{"formula": "AlSiTe", "sg": "R-3m", "case": "element: Te", "xc": "r2SCAN+D4", "energy to create one tellurium vacancy on a crystal facet [eV]": 3.12}
{"formula": "Bi3SbTe6", "sg": "R-3m", "xc": "r2SCAN+D4", "energy to create one tellurium vacancy on a crystal facet [eV]": 1.67}
{"formula": "HfMgY2Te6", "sg": "P-31m", "case": "element: Te", "xc": "r2SCAN+rVV10", "energy to create one tellurium vacancy on a crystal facet [eV]": 3.48}
{"formula": "Hf2Sc6Mg3Te16", "sg": "P-3m1", "case": "element: Te", "xc": "r2SCAN+rVV10", "energy to create one tellurium vacancy on a crystal facet [eV]": 3.30}
{"formula": "Lu2Te3", "sg": "C2/m", "case": "element: Te", "xc": "r2SCAN+D4", "energy to create one tellurium vacancy on a crystal facet [eV]": 3.65}